DFT results

Calculations on a substitutional Mn impurity at the Si site in 4H-silicon carbide (4H polytype, charge -2, spin 5/2, on the hexagonal site of Si, about C3v symmetry, nucleus: C with 3 Si at 1.81 to 1.82 Å and 1 Mn at 2.07 Å, 2.07 Å from the atom with the most spin) with HSE06 yield an isotropic ¹³C hyperfine coupling a of -5.00 MHz, an axial ¹³C hyperfine coupling b (A∥ = a + 2b) of 0.94 MHz, a net spin on the atom (in its Voronoi cell) of 0.034 electrons, a net s spin on the atom (in its PAW sphere) of -0.004 electrons and a net p spin on the atom (in its PAW sphere) of -0.012 electrons. Calculations on substitutional Mg in carbon in #227 (charge +1, spin 3/2, about Td symmetry, nucleus: C with 4 C at 1.49 to 1.55 Å, 1.49 Å from the atom with the most spin, mean of 12 alike) with PBEsol on HSE06 geometries yield an isotropic ¹³C hyperfine coupling a of -3.77 MHz, an axial ¹³C hyperfine coupling b (A∥ = a + 2b) of 0.98 MHz and a net spin on the atom (in its Voronoi cell) of 0.018 electrons.